Simulation summary

sinoite (disilicon dinitride oxide), C incorporated on the N sublattice next to P incorporated on the Si sublattice, charge +1, spin 1/2, about C1 symmetry, nucleus: O with 2 Si at 1.62 to 1.63 Å, 2.82 Å from the atom with the most spin / r2SCAN on HSE06 geometries (remark: in a test radical the isotropic part was over 25% off the all-electron value) / isotropic hyperfine parameter a for ¹⁷O -6.03 MHz / electron–nuclear dipolar coupling constant T for ¹⁷O (A∥ = A_iso + 2T) -4.11 MHz
wurtzite GaN (P63mc), B on Ga's site next to interstitial Ga, in its lowest form at each charge / DFT (r2SCAN) (remark: not checked against measurements) / defect relaxation volume in charge state +1 at E_F = E_VBM 14.3 Å^3 / relaxation volume of the defect with charge +1, electron chemical potential at the CBM 20.0 Å^3 / dΔE_f/dε for (001) in-plane biaxial strain (positive in tension), q = +1, ε_F = 0 at the VBM -343 meV/% / strain sensitivity of the defect formation energy under [100] uniaxial tensile stress, signed minimum over orientations (q = +1, Fermi level at VBM) -145 meV/% / maximum strain derivative of the defect formation energy over orientations, uniaxial tension along [100], charge state +1, Fermi level at the VBM -57 meV/%
H interstitial in an amorphous Ga-Zn mixed oxide (Ga:Zn = 1:1 by moles of metal), model 7 (162 atoms/cell) / HISS + transition-state theory with r2SCAN prefactors (remark: a learned potential made the glass; the activation energy is too high, to judge by measurements) / log10(D [cm²/s]) (q = +1, T = 100 °C) -18.0 / log10(D [cm²/s]) (q = +1, T = 200 °C) -14.6 / log10(D [cm²/s]) (q = +1, T = 300 °C) -12.4 / log10(D [cm²/s]) (q = +1, T = 400 °C) -10.9
reaction Co(CO)(NO)(N₂)(g) + e⁻ → Co(CO)(NO)⁻(g) + N₂(g) / CCSD(T)//ωB97X-D3(BJ) (remark: not checked against measurements; some of this molecule's thresholds have a large triples correction) / thermodynamic energy threshold E_thr at 0 K -0.71 eV
vapor-phase conversion of RuOF₄ and GeH₄ into RuH(O)F₃ and GeH₃F by exchange of ligands / ωB97M-V//ωB97X-D3(BJ) (remark: not checked against measurements; a species has a lower, rearranged form) / Δ_rH(298 K) -95.5 kJ/mol / Gibbs free energy of reaction at 100 °C and 1 bar -106.8 kJ/mol / Gibbs free energy of reaction at 200 °C and 1 bar -109.8 kJ/mol / Gibbs free energy of reaction at 300 °C and 1 bar -112.8 kJ/mol / Gibbs free energy of reaction at 400 °C and 1 bar -115.8 kJ/mol
diffusion of the pair of substitutional Cu and a vacancy on Al sites along the coincidence interface of Al3Sc(111) with Ti-terminated TiN(111), 1:4 coincidence cell, rotation angle 0°, TiN strained by -3.4% and -3.4% / DFT (PBEsol) (remark: the same calculation in r2SCAN missed its lab check; an idealized interface) / point-defect segregation energy from bulk Al₃Sc (negative if exothermic) 0.48 eV
amorphous In-Ga oxide (In:Ga = 1:5), Ga atom (bonded to 5 O at 1.89 to 1.98 Å), defect-free, quenched sample 4 / DFT (r2SCAN) (remark: such values missed their lab check; a learned potential made the glass) / C_Q (e²qQ/h) of ⁷¹Ga 26.0 MHz / EFG asymmetry parameter η 0.55
restructured bare β-Si₃N₄(0001) surface, one impact of a neutral 25 eV He atom, incidence along the surface normal, lateral distance 1.78 Å to the N atom 0.8 Å below the top and 0.46 Å to the Si atom 1.9 Å below the top, slab temperature 0 K, at peak projectile force / RPBE on r2SCAN geometries (remark: not checked against measurements; the pseudopotentials make the closest collision's repulsion too low; one trajectory, not a mean) / potential energy relative to the slab at rest and the projectile at infinity 16.91 eV
amorphous indium gallium zinc oxide with an atomic ratio of In:Ga:Zn = 2:3:1, In atom (bonded to 6 O at 2.08 to 2.40 Å), pristine structure from quench run 7 / HSE06 on r2SCAN geometries (remark: such values missed their lab check, which had only other elements; a learned potential made the glass) / ¹¹⁵In NQCC (C_Q) 197 MHz
a Ga dangling bond (backed by three N) with Ge in place of the Ga near the interface of HfO2 on GaN(0001), 0.7 Å into the GaN from interface 1, the Ga face, (0001), of GaN against HfO2 / HISS (remark: one site in one model; the same calculation in HSE06 missed its lab check) / defect transition level (+2/+1) above E_V of GaN 1.67 eV / defect transition level (+1/0) above E_V of GaN 2.15 eV
reaction HiPr-amd* → iPr-amd* + H* on Ni/Si-terminated NiSi(010) (axes b < a < c), HiPr-amd: N,N'-diisopropylacetamidine, iPr-amd: N,N'-diisopropylacetamidinate / r2SCAN+rVV10//rev-vdW-DF2 (remark: the same calculation in rev-vdW-DF2 missed its lab check) / E_a from the adsorbed reactant 1.11 eV / apparent activation barrier, referenced to the gas-phase reactant -1.59 eV
CH₃CH₂OH* dissociation to CH₃CHOH* + H* on F/Ru(0001) with 11.8 F atoms/nm², surface cell area 1.02 nm² / harmonic transition-state theory on optB88-vdW//rev-vdW-DF2 (remark: the same calculation in rev-vdW-DF2 missed its lab check on clean surfaces' barriers; includes a transfer of charge that depends on the cell, and is probably overstated) / log10 of the reverse rate constant in s⁻¹ at 300 °C, per site at unit coverages -1.6